Computed values

With transition-state theory on RPBE//r2SCAN+rVV10, we obtain for the etch step Br2(g) → Br (held as an anion, near the surface but with no covalent bond to it) + Br (on the site's own Ge and its neighbour Ge), with the surface's Ge-Ge parted (the first reaction of Br2 near the Ge-Ge back bond of (*Ge)(*GeH)2GeBr) on Ge(110), with one H on each top Ge atom (1.36 nm² cell) (remark: r2SCAN+rVV10 missed its lab check on barriers; a lower path may exist; another bond may react more easily) a log10 r (r in s⁻¹ per free site) from the gas phase at 1 Torr, 25 °C of -14.5, a log10 r (r in s⁻¹ per free site) from the gas phase at 1 Torr, 250 °C of -7.4 and a log10 r (r in s⁻¹ per free site) from the gas phase at 1 Torr, 600 °C of -3.5.